First-principles data

compound & space group & case & theory & remark & result \\
\hline
F-doped amorphous In-Zn-O (one F_O, In:Zn = 1:2) & - & charge -1, as a fluoride ion, with two electrons trapped near it, with F bonded to In at 2.27 Å, In at 2.30 Å, In at 2.38 Å & r2SCAN & a learned potential made the glass; the ion has left its site, so it's more like an interstitial near a neutral vacancy & harmonic frequency of the defect's highest localized mode with the host clamped 330 1/cm; Bader charge q_Bader of that F -0.82 e \\
InGaZnO₄ & P2/m, No. 10 & point defect v_Ga, Ga and Zn ordered in rows, charge -2, spin 1/2, about Cs symmetry, nucleus: O with 2 Zn at 1.97 Å and 1 Ga at 2.15 Å, with the most spin & DD-PBE0 on HSE06 geometries & this charge is never the stable one; a lower, rearranged state exists; the state is in doubt & ¹⁷O A_iso -50.9 MHz; ¹⁷O anisotropic HFCC A_aniso (A∥ = A_iso + 2A_aniso) -128 MHz; nuclear quadrupole coupling constant of ¹⁷O -14.3 MHz; integrated spin magnetization in the atom's Voronoi volume 0.876 electrons \\